[HSE06 hybrid DFT] diamond cubic Si, Ge_i, most stable geometry for each charge state: one third of the trace of the isotropic elastic dipole tensor, Tr(P)/3, in the +2 charge state with the Fermi energy at the valence-band edge (positive if the defect expands the lattice) = 10.1 eV
[HSE06 hybrid DFT] zinc-blende AlAs (F-43m), Ge on Al's site, in its lowest form at each charge (remark: not checked against measurements): isotropic elastic dipole in charge state 0 (positive for lattice expansion) = 2.4 eV
[RPBE] Ag (#225), Ni_Ag (remark: the same calculation in PBEsol missed its lab check): triply degenerate eigenvalue of the elastic dipole tensor (> 0 for dilatation of the crystal) = -3.8 eV
[r2SCAN meta-GGA] MgO (Fm-3m), Ag on Mg's site, in its lowest form at each charge (remark: the supercell may bias an open shell's anisotropy; not checked against measurements): one third of the trace of the isotropic elastic dipole tensor, Tr(P)/3, in the +1 charge state with the Fermi energy at the valence-band edge (positive if the defect expands the lattice) = 6.5 eV